Simulation summary

HfZrO4 (space group Pc), Cr on Hf's site, polar orthorhombic phase, Hf and Zr in alternate (001) planes, charge 0, spin 1, about C1 symmetry, nucleus: Zr with 7 O at 2.04 to 2.33 Å, 3.34 Å from the atom with the most spin
functional: HSE06
remark: hardly checked against measurements for such a metal; the isotropic part is numerically unsure by about 3 MHz; the isotropic part lacks core polarization
principal ⁹¹Zr hyperfine value (smallest in size): -3.88 MHz
principal ⁹¹Zr hyperfine value (middle in size): -4.21 MHz
principal ⁹¹Zr hyperfine value (largest in size): -5.64 MHz

baddeleyite (zirconium dioxide), Sc substitutional on Zr complexed with a Nb substitutional on Zr (Sc_Zr–Nb_Zr), charge +1, spin 1/2, about C1 symmetry, nucleus: Zr with 7 O at 2.04 to 2.27 Å, 2.18 Å from the atom with the most spin
functional: HSE06
remark: a lower, rearranged state exists; the isotropic part is numerically unsure by about 3 MHz; the isotropic part lacks core polarization
principal ⁹¹Zr hyperfine value (smallest in size): 9.80 MHz
principal ⁹¹Zr hyperfine value (middle in size): 10.4 MHz
principal ⁹¹Zr hyperfine value (largest in size): 11.6 MHz